Simulation summary

[r2SCAN meta-GGA] Al2Ga2Lu (I4/mmm), under biaxial strain of +2% in the (001) plane, other dimensions fixed: N(E) within ~0.2 eV of EF = 0.412 states/eV per atom, total energy per atom referenced to zero strain = 7.930 meV atom⁻¹, average in-plane stress (σxx + σyy)/2 (tensile > 0) = 3.412 GPa
[rev-vdW-DF2] Ti2VSSe5 (P3m1), +4.5% shear strain between [11-20] and [1-100]: N(E) within ~0.2 eV of EF = 0.409 states/eV per atom, spin polarisation near the Fermi level = 28.24 %, maximum spin magnetic moment on a single atom = 1.089 μB, total energy per atom referenced to zero strain = 5.294 meV atom⁻¹, shear stress = 1.900 GPa
[DFT (PBEsol)] CoRh4Ti5 (P4/mmm): N(E) within ~0.2 eV of EF = 1.163 states/eV per atom, spin polarisation near the Fermi level = -0.33 %
[DFT-LDA] SnTa2S4Se2 (P3m1): N(E) within ~0.2 eV of EF = 0.705 states/eV per atom